Simulation summary

DFT-PBEsol run on Cd₅S₃Se₂ (space group R3m) finished: computed largest eigenvalue gap in the neighborhood of the Fermi level = 0.622 eV, computed E_LUMO − E_HOMO = 0.622 eV
DFT (LDA) run on Pt₂NiCd(010) surface (space group C2/m), 8.3 Å thick film finished: density of states within about 0.2 eV of the Fermi energy = 1.432 states/eV per atom
PET-OMat-S+D3(BJ) (machine-learned potential) run on NaBr (space group R3̄m), neutral vacancy on the Na sublattice, (111) biaxial strain ε = +1.5%, 32-atom cell, Br-rich limit finished: defect formation enthalpy ΔHf = -0.21 eV
MACE-MPA-0 (machine-learned potential) run on TiSnO₄(010) surface (space group Cmmm), 10.1 Å thick film finished: surface energy per unit area = 0.83 J m⁻²
DFT-PBEsol run on fcc La finished: cell parameter a = 5.111 angstrom, mass density = 6.910 g/cm3, avg. NN distance rNN = 3.614 angstrom, min. internuclear distance = 3.614 angstrom [experimental value: a = 5.29 Å (fcc, powder, 298 K, minority phase in V-Fe-Ti-Cr-La alloy, 5 at% La, XRD Rietveld refinement), density 6.17 g/cm³ (β, 293 K)]
SevenNet-l3i5 (machine-learned potential) run on TiTaNbC₃ (space group P3m1), neutral N in an interstitial position, 24-atom simulation cell, with respect to the elemental phases finished: defect formation enthalpy ΔHf = 2.71 eV
optB88-vdW run on Sc2InGaAl2N6 (space group C2) finished: computed band gap Eg = 1.79 eV
DFT-PBE run on Ta₂Si (space group I4/mcm), substitutional Nb impurity at the Ta site, 1/16 substitution finished: energy of substitution = -0.07 eV
DFT (r2SCAN) run on Ga₄TeSeS₂, two-dimensional crystal (remark: doubtful) finished: E_vac − E_CBM = 3.55 eV
PBE+D3 run on MgCdInGa₃O₈ (space group R3m) finished: CBM effective mass = 0.22 m0
DFT-PBEsol run on GeSc2SeTe3 (space group Imm2) finished: cell parameter a = 5.715 angstrom, cell parameter along the b axis = 5.801 angstrom, unit cell dimension c = 11.23 angstrom
SevenNet-l3i5 (machine-learned potential) run on ScInO₃(0001) surface (space group R3̄), 14.3 Å thick film finished: surface energy per unit area = 1.00 J m⁻²
MACE-MPA-0 (machine-learned potential) run on MgCd4ZnO6 (space group Cm) finished: volume = 12.4 Å^3/atom
DFT-PBEsol run on HfSi₃O₈ (space group C2) (remark: doubtful) finished: volume = 17.9 Å^3/atom
DFT (LDA) run on Si₃CGe₂ (space group P3m1), substitutional Sb impurity at the Si site (next to 1 C), 1/12 substitution (remark: doubtful: it includes the strain energy of another functional's geometry) finished: energy of substitution = 1.64 eV
DFT-PBEsol run on Ta₄SeS (space group P4mm), two-dimensional crystal, 2L finished: computed band gap Eg = 0.00 eV
rVV10 run on Rb₂Pd₃Te₄ (space group Fddd) finished: computed band gap Eg = 0.43 eV
DFT-PBE run on BInP2 (space group P-4m2), Si substituting for In, 1 in 8 finished: cell parameter a = 3.576 angstrom, unit cell dimension c = 5.518 angstrom, average nearest-neighbor distance at the 4-coordinate dopant site = 2.296 angstrom, atomic volume change ΔΩ/Ω0 = -2.243 %
r²SCAN+D3(BJ) run on SnPtS₄ (space group P3̄m1), (0001) biaxial strain, ε∥ = +2% finished: computed largest eigenvalue gap in the neighborhood of the Fermi level = 0.835 eV, computed E_LUMO − E_HOMO = 0.835 eV
DFT-PBE run on TaAs₂ (space group C2/m), neutral vacancy on the As sublattice (6-fold site), (010) biaxial strain ε = -0.8%, 36-atom cell, As-rich limit (remark: doubtful: it includes the strain energy of another functional's geometry) finished: defect formation enthalpy ΔHf = 2.32 eV
DFT (LDA) run on Ca₃S₂Se(112̄0) surface (space group P6̄m2), 4.0 Å thick film finished: E_vac − E_CBM = 2.82 eV
DFT (LDA) run on Pb₂Ge₂SeS₂Te₃ (space group Cm) finished: density of states within about 0.4 eV of the Fermi energy = 0.406 states/eV per atom
DFT (LDA) run on Sb₃As (space group R3m) finished: E_f = 0.00 eV/atom
hybrid DFT (HSE06) run on wurtzite CuCl(112̄0) surface, 9.3 Å thick film finished: computed band gap Eg = 2.96 eV [experimental value: bulk CuCl (F-43m): band gap 3.39 eV (low temperature, exciton energy plus binding energy, exciton spectroscopy)]